DFT results

Q: What does r2SCAN on HSE06 geometries give for substitutional bismuth paired with substitutional selenium in Si (charge 0, spin 1/2, about C3v symmetry, nucleus: Si with 4 Si at 2.36 Å, 3.66 Å from the atom with the most spin, mean of 6 alike) (remark: probably depends on the cell's size; the isotropic part lacks core polarization)?
A: The isotropic part of the ²⁹Si hyperfine tensor is -14.6 MHz and the anisotropic HF interaction constant b for ²⁹Si (defined by A∥ = a + 2b) is -0.75 MHz.

Q: What does PBEsol on HSE06 geometries give for phosphorus on the silicon site paired with the hydrogen interstitial in 3C-SiC (3C polytype, charge +1, spin 1/2, about C3v symmetry, nucleus: Si with 4 C at 1.86 to 1.92 Å, 2.66 Å from the atom with the most spin, mean of 3 alike) (remark: this charge is never the stable one; the isotropic part lacks core polarization)?
A: The isotropic part of the ²⁹Si hyperfine tensor is -32.1 MHz and the anisotropic HF interaction constant b for ²⁹Si (defined by A∥ = a + 2b) is -0.95 MHz.